| Formula | Symmetry | System | Functional | Remark | Result | measured |
|---|---|---|---|---|---|---|
| FKNb4O5 | P4/mmm | +3.6% shear strain between [100] and [001] | r²SCAN | - | electronic DOS in a window of about ±0.4 eV centered on the Fermi energy 0.203 states/eV per atom; E_strain 3.141 meV/atom; shear stress 2.127 GPa | - |
| magnetite (ferrosoferric oxide) | Fd-3m | +1.6% biaxial strain in the (001) plane | GGA-PBE | - | electronic DOS in a window of about ±0.4 eV centered on the Fermi energy 0.495 states/eV per atom; maximum local spin moment 3.525 Bohr magnetons | unstrained Fe3O4 (Fd-3m): ordered moment 3.7 μB (powder, for Fe, 298 K, B (octahedral) site, room temperature uncertain) |
| RuPtPd4Si6 | I-42m | - | r²SCAN | - | electronic DOS in a window of about ±0.4 eV centered on the Fermi energy 0.543 states/eV per atom | - |
| C3N4Zr7 | C2/m | +0.8% biaxial strain in the (001) plane | GGA-PBE | - | electronic DOS in a window of about ±0.4 eV centered on the Fermi energy 0.272 states/eV per atom; E_strain 2.380 meV/atom; average of the two in-plane principal stresses (tension taken as positive) 3.942 GPa | - |
| Mn3Na2O8Ta | R-3m | - | RPBE+U | not the ground state | electronic DOS in a window of about ±0.4 eV centered on the Fermi energy 0.239 states/eV per atom; spin polarisation near the Fermi level 100 %; maximum local spin moment 3.909 Bohr magnetons | - |
| O4RuTi | P-42_1m | - | GGA-PBE | - | electronic DOS in a window of about ±0.4 eV centered on the Fermi energy 0.524 states/eV per atom; isotropic shear modulus μ (Hill approximation) 96.04 GPa; polycrystalline Young's modulus (Hill) 253.3 GPa; elastic tensor component C11 301.1 GPa; elastic tensor component C12 216.4 GPa; elastic tensor component C13 187.9 GPa | - |
| CrGeMnP | Cm | - | LDA | doubtful | electronic DOS in a window of about ±0.4 eV centered on the Fermi energy 0.876 states/eV per atom; maximum local spin moment 1.057 Bohr magnetons | - |
| CHfN2Zr2 | C2/m | +1% biaxial strain in the (001) plane, other dimensions held | GGA-PBE | - | electronic DOS in a window of about ±0.4 eV centered on the Fermi energy 0.279 states/eV per atom | - |
| HfRe2Si2Zr | Amm2 | -2.25% uniaxial strain along [100] | GGA-PBE | - | electronic DOS in a window of about ±0.4 eV centered on the Fermi energy 0.251 states/eV per atom; E_strain 6.566 meV/atom; uniaxial stress (tension positive) -5.836 GPa | - |
| Ti8Si5Ge3 | C2/m | -2% biaxial strain in the (100) plane | RPBE | doubtful: the average over energy may be far from the value at the Fermi level itself, and can even change the other way | electronic DOS in a window of about ±0.4 eV centered on the Fermi energy 0.562 states/eV per atom | - |
| TiVO4 | P21/c | -1.5% biaxial strain in the (001) plane | r²SCAN | - | electronic DOS in a window of about ±0.4 eV centered on the Fermi energy 0.211 states/eV per atom; spin polarisation near the Fermi level 99.82 %; maximum local spin moment 0.996 Bohr magnetons; E_strain 6.530 meV/atom; average of the two in-plane principal stresses (tension taken as positive) -6.628 GPa | - |
| C5Si4Ta2 | R-3m | at 4.5 GPa | rev-vdW-DF2 | - | electronic DOS in a window of about ±0.4 eV centered on the Fermi energy 0.179 states/eV per atom | - |
| Fe2CoNiB2 | Pma2 | +1% biaxial strain in the (001) plane | GGA-PBEsol | - | electronic DOS in a window of about ±0.4 eV centered on the Fermi energy 0.894 states/eV per atom; spin polarisation near the Fermi level -30.52 %; maximum local spin moment 1.793 Bohr magnetons; E_strain 1.928 meV/atom; average of the two in-plane principal stresses (tension taken as positive) 3.855 GPa | - |
| HfN3TiZr | P3m1 | -1.6% biaxial strain in the (0001) plane | r²SCAN | - | electronic DOS in a window of about ±0.4 eV centered on the Fermi energy 0.335 states/eV per atom; E_strain 9.750 meV/atom; average of the two in-plane principal stresses (tension taken as positive) -8.684 GPa | - |
| AlN6Sc4Y | P4mm | +1% biaxial strain in the (001) plane | GGA-PBEsol | doubtful: the average over energy may be far from the value at the Fermi level itself, and can even change the other way | electronic DOS in a window of about ±0.4 eV centered on the Fermi energy 0.035 states/eV per atom | - |
| rhombohedral Bi | R-3m | - | MS2 | doubtful | electronic DOS in a window of about ±0.4 eV centered on the Fermi energy 0.167 states/eV per atom | - |